Simulation summary

monoclinic HfO2 in P21/c, S on O's site next to interstitial Cu, charge +1, on the O site with 3 Hf at 2.04 to 2.14 Å, atom: S with 1 Cu at 2.20 Å, 5 Hf at 2.41 to 3.16 Å and 5 O at 2.66 to 2.85 Å, part of the defect / HSE06 ΔSCF on r²SCAN geometries (remark: such values missed their lab check, which had only other elements) / ΔEB(S 2p) relative to S_O (q = 0) 0.78 eV
1L WS₂ covered by amorphous HfO₂, S atom (bonded to 3 W at 2.36 to 2.38 Å; 3.2 Å from the defect's centre; 1.4 Å into the monolayer WS2 from the other interface) at an S vacancy (charge -1; spin moment 1 μB; 1.5 Å into the monolayer WS2 from the interface) in a stack / r²SCAN ΔSCF on HSE06+D3(BJ) geometries (remark: atoms' shifts narrowly missed their lab check; one small model of the interface; the mean of any spin-split line) / sulfur 2p binding-energy shift relative to the mean line inside defect-free monolayer WS₂ -0.61 eV
beta-Ga2O3 in C2/m, Mg on Ga's site next to S on O's site, charge +3, on the O site with 3 Ga at 1.84 to 1.94 Å and the Ga site with 6 O at 1.94 to 2.07 Å, atom: S with 2 O at 1.60 to 1.61 Å, 1 Ga at 2.37 Å and 1 Mg at 2.50 Å, part of the defect / HSE06 ΔSCF on r²SCAN geometries (remark: such values missed their lab check, which had only other elements) / ΔEB(S 2p) relative to S_O (q = 0) 5.83 eV
4H-SiC in P63mc, S on C's site next to a vacancy of Si, 4H polytype, charge -2, on the Si site with 4 C at 1.88 to 1.89 Å and the C site with 4 Si at 1.88 to 1.90 Å, atom: S with 3 Si at 2.17 to 2.19 Å, part of the defect / r²SCAN ΔSCF (remark: such values missed their lab check, which had only other elements) / ΔEB(S 2p) relative to S_C (q = +2) -2.56 eV / initial-state contribution to the S 2p core-level shift relative to substitutional S on the C site in charge state +2 -2.54 eV / S 2p XPS shift due to final-state effects (referenced to sulfur substituting for carbon in the +2 charge state) -0.02 eV
diamond (carbon), substitutional S impurity next to a substitutional B impurity (S_C–B_C), charge +1, atom: S with 3 C at 1.70 Å and 1 B at 1.72 Å, part of the defect / HSE06 ΔSCF on r²SCAN geometries (remark: such values missed their lab check, which had only other elements; one k-point can split like atoms by about 0.3 eV) / ΔEB(S 2p) relative to S_C (q = +2) -1.87 eV